First-principles data

Q: What does LDA give for CoReO4 (Cmmm, no. 65)?
A: The cell volume per atom is 9.4 Å³/atom.

Q: What does r²SCAN give for Ca2AgAuAs2 (Pmma)?
A: The cell volume per atom is 22.4 Å³/atom.

Q: What does HSE give for TiPt6Ge6 (P6/mmm, no. 191)?
A: The DOS within ~0.4 eV of EF is 0.397 states/eV per atom, the electron spin polarization in an energy window around EF is 18.36 % and the max. atomic spin moment ms is 1.250 μB.

Q: What does GGA-PBEsol give for Ta3Nb4Co6 (R-3m, no. 166)?
A: The cell volume per atom is 13.8 Å³/atom.

Task: estimate the GGA-PBEsol result for Sc2Y2GaN5 (R-3m, no. 166).
Answer: softest optical mode frequency at q = 0 (negative if unstable) 78.19 cm^-1

Task: estimate the HSE result for Au2InBi (P4/mmm, no. 123) (-1.5% [100] uniaxial strain) (remark: doubtful: the k-mesh, or the interpolation on it, may be too coarse).
Answer: cell volume per atom 24.7 Å³/atom

Task: estimate the GGA-PBEsol result for CoNi3 (I4/mmm, no. 139).
Answer: softest optical mode frequency at q = 0 (negative if unstable) 217.4 cm^-1

Q: What does r²SCAN give for Sc3RuIr2Al3 (P-62m) (on the lattice of Sc3RuIr2Ga3)?
A: The nearest-neighbor distance averaged over all atoms is 2.658 angstrom and the average nearest-neighbor distance at the 12-coordinate Al site is 2.902 angstrom.

Q: What does sX-LDA give for beta-Ga2Se3 (Cc) (+3.6% shear strain between [100] and [010])?
A: The calculated direct band gap is 1.752 eV.
In the lab, unstrained Ga2Se3 (β, Cc) shows a band gap of 1.98 eV (300 K, electrical).

Q: What does GGA-PBEsol give for V5Mn4Cu (P4/mmm, no. 123)?
A: The cell volume per atom is 11.6 Å³/atom.

Q: What does LDA give for Ca2Pt2Al (Immm) (+1.5% uniaxial strain along [001], other dimensions held)?
A: The DOS within ~0.2 eV of EF is 0.424 states/eV per atom.

Q: What does rev-vdW-DF2 give for ordered AlSe0.5S0.5 (P21/m, no. 11) (remark: doubtful)?
A: The me* is 0.44 m0.

Task: estimate the LDA (VWN) result for GdSc2ZnN (P4/mmm, no. 123).
Answer: DOS within ~0.2 eV of EF 0.823 states/eV per atom, electron spin polarization in an energy window around EF -21.81 % and max. atomic spin moment ms 6.994 μB

Q: What does GGA-PBEsol give for ordered InP0.25Sb0.75 (I-42m, no. 121)?
A: The incompressibility is 48 GPa.

Q: What does r²SCAN give for RbYIn2Br6 (R3, no. 146)?
A: The direction-averaged hole mass mh (harmonic mean) is 1.430 m0.

Q: What does GGA-PBEsol give for Ta2IrO6 (P-3m1, no. 164)?
A: The enthalpy of formation is -1.87 eV per atom.

Task: estimate the r²SCAN result for GeSnO4 (C2).
Answer: calculated band gap Eg 3.17 eV

Task: estimate the r2SCAN+rVV10 result for Pb5SnS5Te (P3m1, no. 156) (under biaxial strain of -0.5% in the (0001) plane).
Answer: ΔE vs. the undeformed cell 0.348 meV per atom and mean in-plane normal stress in the tension-positive convention -0.349 GPa

Task: estimate the PBEsol+SOC result for PuRh2Si2 (I4/mmm) (+1% biaxial strain in the (100) plane) (remark: not the ground state).
Answer: DOS within ~0.2 eV of EF 1.510 states/eV per atom, max. atomic spin moment ms 4.555 μB and largest magnitude of the atomic orbital moment μL 2.590 μB

Q: What does HSE06+D3 give for C6H2Ga2Cl2O4 (P-1) (+1.6% uniaxial strain along [100])?
A: The cell volume per atom is 13.4 Å³/atom.

Q: What does HSEsol give for AgGa2PSe2 (I-4m2, no. 119) (under biaxial strain of -0.5% in the (001) plane)?
A: The calculated band gap Eg is 1.21 eV.

Task: estimate the r²SCAN result for PbMg4S3Se2 (Imm2, no. 44).
Answer: calculated direct band gap 2.105 eV

Q: What does MEAM (force field) give for Co3Ni (P-6m2, no. 187) (under biaxial strain of +1% in the (0001) plane)?
A: The cell volume per atom is 11.2 Å³/atom.

Q: What does r²SCAN give for Sn2Te3 (P1, no. 1)?
A: The cell volume per atom is 34.5 Å³/atom.